intermetallic LuAu3, (100)-oriented slab, ~7 Å thick, outermost Au replaced by Cu
functional: r²SCAN
density of states within about 0.2 eV of the Fermi energy: 0.404 states/eV per atom